Calculated properties

TcGaGe (I4mm) was studied in r2SCAN, where its net magnetic moment equals 0.0 μB per atom.